| Formula | Symmetry | Theory | Volume [Å³/atom] |
|---|---|---|---|
| orthorhombic potassium metatitanate (K2TiO3) | Cmcm | r²SCAN | 15.8 |